Relaxed structures from a DFT study of acetylacetone (enol) adsorbed on fluorinated MgO(111), with 13.1 bridging F per nm²

They can include metastable forms and reference structures, such as a clean host or a free molecule. Learned potentials proposed many of the starting structures, and made any amorphous part.

A slab (C5F24H8Mg36O26), relaxed in r2SCAN+rVV10 with the first 24 atoms held:
99
Lattice="10.2758 0 0 -5.1379 8.8991 0 0 0 28" pbc="T T F"
F 3.424 0.003 5
F 8.561 0.003 5
F 0.855 1.486 5
F 5.992 1.486 5
F -1.715 2.969 5
F 3.424 2.969 5
F 0.855 4.452 5
F 5.992 4.452 5
F -1.714 5.936 5
F 3.424 5.936 5
F -4.283 7.419 5
F 0.855 7.419 5
Mg -0.002 0.003 5.961
Mg 5.136 0.003 5.961
Mg 2.567 1.486 5.961
Mg 7.705 1.486 5.961
Mg -0.002 2.969 5.961
Mg 5.136 2.969 5.961
Mg -2.571 4.452 5.961
Mg 2.567 4.452 5.961
Mg -0.002 5.936 5.961
Mg 5.136 5.936 5.961
Mg -2.571 7.419 5.961
Mg 2.567 7.419 5.961
O 1.711 0.003 7.178
O 6.849 0.003 7.176
O -0.858 1.486 7.177
O 4.28 1.486 7.177
O 1.711 2.969 7.178
O 6.849 2.969 7.176
O -0.858 4.452 7.177
O 4.28 4.452 7.176
O -3.427 5.936 7.176
O 1.711 5.935 7.176
O -0.858 7.42 7.176
O 4.28 7.419 7.176
Mg 3.423 0.004 8.388
Mg 8.563 0.004 8.389
Mg 0.855 1.488 8.395
Mg 5.992 1.486 8.386
Mg -1.712 2.968 8.389
Mg 3.421 2.969 8.391
Mg 0.855 4.45 8.391
Mg 5.992 4.453 8.384
Mg -1.714 5.936 8.386
Mg 3.424 5.935 8.386
Mg -4.284 7.42 8.388
Mg 0.854 7.419 8.385
O 5.137 0.003 9.6
O 10.273 0.001 9.601
O 2.569 1.486 9.603
O 7.704 1.485 9.598
O -0.002 2.97 9.605
O 5.139 2.969 9.597
O -2.572 4.455 9.597
O 2.568 4.453 9.6
O -0.003 5.939 9.596
O 5.137 5.935 9.6
O -2.571 7.419 9.599
O 2.566 7.418 9.597
Mg 1.712 0.001 10.818
Mg 6.848 0.003 10.81
Mg 4.279 1.486 10.818
Mg 9.416 1.483 10.828
Mg 1.714 2.969 10.841
Mg 6.845 2.97 10.801
Mg -0.861 4.454 10.814
Mg 4.282 4.454 10.812
Mg -3.426 5.936 10.812
Mg 1.714 5.94 10.804
Mg -0.858 7.418 10.81
Mg 4.281 7.42 10.815
F 0.854 1.476 11.772
F 5.996 1.487 11.779
F 3.439 2.974 11.771
F 8.549 2.973 11.765
F 0.851 4.471 11.763
F 5.996 4.451 11.779
F -1.715 5.938 11.779
F 3.424 5.937 11.777
F 0.854 7.418 11.779
F 5.994 7.414 11.778
F -1.71 8.897 11.777
F 3.414 8.895 11.773
H 7.075 2.244 13.999
H 2.558 5.265 14.211
H 0.308 2.028 14.325
O 1.447 3.012 14.341
H 1.033 6.198 14.27
O -0.688 1.771 14.404
C 0.825 4.076 14.578
C -1.298 2.909 14.658
C 1.588 5.362 14.697
C 7.508 2.802 14.832
C -0.592 4.084 14.752
H 7.04 3.781 14.901
H -1.113 5.01 14.947
H 7.29 2.235 15.74
H 1.753 5.583 15.755

A slab (C5F24H8Mg36O26), relaxed in r2SCAN+rVV10 with the first 24 atoms held:
99
Lattice="10.2758 0 0 -5.1379 8.8991 0 0 0 28" pbc="T T F"
F 3.424 0.003 5
F 8.561 0.003 5
F 0.855 1.486 5
F 5.992 1.486 5
F -1.715 2.969 5
F 3.424 2.969 5
F 0.855 4.452 5
F 5.992 4.452 5
F -1.714 5.936 5
F 3.424 5.936 5
F -4.283 7.419 5
F 0.855 7.419 5
Mg -0.002 0.003 5.961
Mg 5.136 0.003 5.961
Mg 2.567 1.486 5.961
Mg 7.705 1.486 5.961
Mg -0.002 2.969 5.961
Mg 5.136 2.969 5.961
Mg -2.571 4.452 5.961
Mg 2.567 4.452 5.961
Mg -0.002 5.936 5.961
Mg 5.136 5.936 5.961
Mg -2.571 7.419 5.961
Mg 2.567 7.419 5.961
O 1.711 0.003 7.176
O 6.849 0.003 7.177
O -0.858 1.486 7.178
O 4.28 1.486 7.176
O 1.711 2.969 7.177
O 6.849 2.969 7.178
O -0.858 4.452 7.178
O 4.28 4.452 7.176
O -3.427 5.936 7.176
O 1.711 5.935 7.176
O -0.858 7.418 7.176
O 4.28 7.419 7.176
Mg 3.424 0.002 8.385
Mg 8.562 0.005 8.392
Mg 0.853 1.486 8.391
Mg 5.995 1.487 8.389
Mg -1.714 2.968 8.395
Mg 3.423 2.969 8.386
Mg 0.854 4.451 8.389
Mg 5.994 4.451 8.389
Mg -1.714 5.934 8.388
Mg 3.423 5.935 8.385
Mg -4.283 7.419 8.386
Mg 0.855 7.418 8.386
O 0 0.002 9.6
O 5.135 0 9.597
O 2.57 1.486 9.597
O 7.705 1.486 9.606
O 0 2.97 9.604
O 5.135 2.97 9.598
O -2.571 4.455 9.601
O 2.568 4.452 9.601
O -0.001 5.936 9.599
O 5.136 5.936 9.597
O -2.57 7.419 9.6
O 2.566 7.416 9.597
Mg 1.713 0.002 10.812
Mg 6.847 0.001 10.815
Mg -0.855 1.487 10.841
Mg 4.276 1.485 10.801
Mg 1.71 2.969 10.818
Mg 6.847 2.972 10.829
Mg -0.856 4.454 10.818
Mg 4.279 4.453 10.811
Mg -3.425 5.934 10.815
Mg 1.711 5.936 10.811
Mg -0.857 7.419 10.812
Mg 4.283 7.415 10.804
F 3.427 0.004 11.779
F 0.87 1.481 11.772
F 5.98 1.482 11.765
F -1.716 2.979 11.772
F 3.428 2.967 11.779
F 0.859 4.457 11.777
F 5.984 4.459 11.773
F -1.713 5.94 11.778
F 3.423 5.937 11.779
F -4.282 7.418 11.776
F 0.854 7.416 11.779
F 3.422 8.884 11.764
H 4.499 2.151 14.005
H 5.2 8.157 14.223
H 7.995 2.432 14.339
H 3.702 7.181 14.257
O 9.162 1.477 14.353
O 6.992 2.659 14.413
C 8.568 0.395 14.578
C 6.413 1.502 14.65
C 7.15 0.346 14.739
C 4.229 8.03 14.696
H 4.494 0.573 14.836
C 4.939 1.566 14.815
H 1.515 8.303 14.921
H 4.7 2.084 15.747
H 4.386 7.804 15.755

A slab (C5F24H8Mg36O26), relaxed in r2SCAN+rVV10 with the first 24 atoms held:
99
Lattice="10.2758 0 0 -5.1379 8.8991 0 0 0 28" pbc="T T F"
F 3.424 0.003 5
F 8.561 0.003 5
F 0.855 1.486 5
F 5.992 1.486 5
F -1.715 2.969 5
F 3.424 2.969 5
F 0.855 4.452 5
F 5.992 4.452 5
F -1.714 5.936 5
F 3.424 5.936 5
F -4.283 7.419 5
F 0.855 7.419 5
Mg -0.002 0.003 5.961
Mg 5.136 0.003 5.961
Mg 2.567 1.486 5.961
Mg 7.705 1.486 5.961
Mg -0.002 2.969 5.961
Mg 5.136 2.969 5.961
Mg -2.571 4.452 5.961
Mg 2.567 4.452 5.961
Mg -0.002 5.936 5.961
Mg 5.136 5.936 5.961
Mg -2.571 7.419 5.961
Mg 2.567 7.419 5.961
O 1.711 0.002 7.176
O 6.849 0.003 7.177
O -0.858 1.486 7.176
O 4.28 1.486 7.178
O 1.711 2.969 7.177
O 6.849 2.969 7.177
O -0.858 4.452 7.176
O 4.28 4.452 7.178
O -3.427 5.935 7.176
O 1.711 5.936 7.176
O -0.858 7.419 7.177
O 4.28 7.419 7.176
Mg 3.425 0.005 8.39
Mg 8.561 0.003 8.386
Mg 0.856 1.486 8.387
Mg 5.991 1.487 8.392
Mg -1.715 2.969 8.387
Mg 3.425 2.968 8.394
Mg 0.855 4.452 8.386
Mg 5.992 4.451 8.39
Mg -1.715 5.935 8.386
Mg 3.424 5.934 8.387
Mg -4.283 7.417 8.386
Mg 0.855 7.42 8.386
O -0.002 0.002 9.597
O 5.137 0.001 9.603
O 2.566 1.484 9.6
O 7.709 1.486 9.599
O -0.001 2.969 9.601
O 5.138 2.97 9.602
O -2.568 4.453 9.6
O 2.566 4.455 9.598
O -0.002 5.935 9.598
O 5.137 5.936 9.602
O -2.571 7.416 9.597
O 2.567 7.42 9.598
Mg 1.71 0.002 10.804
Mg 6.85 0.002 10.818
Mg 4.284 1.483 10.838
Mg 9.416 1.486 10.81
Mg 1.708 2.969 10.818
Mg 6.851 2.97 10.817
Mg -0.859 4.453 10.812
Mg 4.283 4.455 10.826
Mg -3.426 5.936 10.817
Mg 1.71 5.935 10.802
Mg -0.856 7.417 10.813
Mg 4.281 7.42 10.81
F 8.566 0.001 11.779
F 0.85 1.479 11.777
F 6.006 1.486 11.773
F -1.708 2.97 11.779
F 3.418 2.974 11.756
F 0.852 4.459 11.778
F 6 4.454 11.776
F -1.711 5.936 11.78
F 3.417 5.944 11.772
F -4.283 7.423 11.778
F 0.858 7.412 11.779
F -1.724 8.89 11.768
H 2.255 6.02 13.989
H 1.162 0.275 14.174
O 4.049 1.649 14.34
H 4.277 3.149 14.338
H -2.374 8.388 14.299
O 3.962 4.125 14.418
C 2.811 1.611 14.537
C 2.663 4.032 14.609
C 2.127 0.283 14.682
C 2.041 2.808 14.66
H 0.972 2.755 14.812
H 0.883 5.207 14.785
C 1.964 5.331 14.782
H 1.935 0.097 15.743
H 2.274 5.785 15.727

A slab (C5F24H8Mg36O26), relaxed in r2SCAN+rVV10 with the first 24 atoms held:
99
Lattice="10.2758 0 0 -5.1379 8.8991 0 0 0 28" pbc="T T F"
F 3.424 0.003 5
F 8.561 0.003 5
F 0.855 1.486 5
F 5.992 1.486 5
F -1.715 2.969 5
F 3.424 2.969 5
F 0.855 4.452 5
F 5.992 4.452 5
F -1.714 5.936 5
F 3.424 5.936 5
F -4.283 7.419 5
F 0.855 7.419 5
Mg -0.002 0.003 5.961
Mg 5.136 0.003 5.961
Mg 2.567 1.486 5.961
Mg 7.705 1.486 5.961
Mg -0.002 2.969 5.961
Mg 5.136 2.969 5.961
Mg -2.571 4.452 5.961
Mg 2.567 4.452 5.961
Mg -0.002 5.936 5.961
Mg 5.136 5.936 5.961
Mg -2.571 7.419 5.961
Mg 2.567 7.419 5.961
O 1.711 0.002 7.182
O -0.848 1.483 7.17
O 4.274 1.479 7.172
O 1.707 2.969 7.18
O 6.849 2.97 7.181
O -0.85 4.455 7.172
O 4.272 4.46 7.171
O -3.431 5.945 7.173
O 1.709 5.936 7.183
O -0.856 7.424 7.184
O 4.282 7.414 7.183
O 1.708 8.893 7.171
Mg 3.427 0.02 8.379
Mg 0.845 1.482 8.378
Mg 6.019 1.532 8.445
Mg 3.413 2.969 8.367
Mg 8.508 2.962 8.433
Mg 6.012 4.404 8.435
Mg 0.847 4.453 8.373
Mg -1.711 5.947 8.359
Mg 3.426 5.923 8.382
Mg -4.278 7.412 8.377
Mg 0.866 7.433 8.38
Mg 3.427 8.89 8.367
O 5.146 0.018 9.622
O 7.759 1.397 9.55
O 2.546 1.483 9.613
O -0.009 2.967 9.607
O 5.033 2.974 9.551
O -2.521 4.545 9.555
O 2.54 4.454 9.615
O 5.139 5.92 9.621
O 0.001 5.955 9.619
O -2.558 7.432 9.618
O 2.575 7.401 9.617
O -5.125 8.878 9.614
Mg 9.38 1.481 10.749
Mg -0.895 4.433 10.716
Mg 6.845 5.894 10.73
Mg 1.713 0.003 10.806
Mg 6.866 0.059 10.776
Mg 4.308 1.531 10.767
Mg 1.702 2.967 10.806
Mg 4.307 4.412 10.769
Mg 1.715 5.94 10.794
Mg -0.846 7.447 10.784
Mg 4.281 7.41 10.81
F 3.439 0.021 11.792
F 8.561 0.014 11.824
F 0.825 1.484 11.791
F 3.427 2.974 11.817
F 0.805 4.464 11.797
F 3.433 5.908 11.794
F -4.259 7.381 11.795
F 0.859 7.433 11.8
F 5.966 1.487 11.899
F -1.635 2.961 11.874
F 5.98 4.488 11.945
F -1.732 5.933 11.858
Mg 6.902 2.972 12.659
H -2.18 5.324 13.321
H 0.19 5.519 13.753
O -2.357 4.549 13.91
O 7.223 1.992 14.347
C -1.263 4.269 14.636
C -0.263 5.357 14.736
H 9.109 0.028 14.84
C 8.268 1.938 15.029
H -0.744 6.292 15.032
C -1.12 3.045 15.216
H 0.525 5.106 15.441
C 8.637 0.619 15.632
H -0.23 2.886 15.807
H 7.735 0.089 15.934
H 9.336 0.71 16.461
